Simulation summary

Crystal, Symmetry, Case, Theory, Work function [eV]
Sc5SeS5, P-1, "(010) slab, 10.9 Å film", r²SCAN, 3.40